Crystal  Symmetry  Case  Functional  Remark  Offset ΔQ of the potential energy curve minima for charge states +2 and +1 [amu^½ Å]  Peak atomic displacement for the +2/+1 charge-state pair [angstrom]
monoclinic HfO2  P21/c  Ni on Hf's site, net spin 2 μB at charge +2 and 1 μB at charge +1  HISS  the same atoms are lower as another defect  3.26  0.13